- monoclinic SnInLa₂Ca₂Ge₄ in P2/m: MS2 (remark: doubtful: it includes the strain energy of another functional's geometry) mixing energy relative to La₄InSnGe₄ and Ca₄InSnGe₄ in the P4/m structure -16.47 meV/atom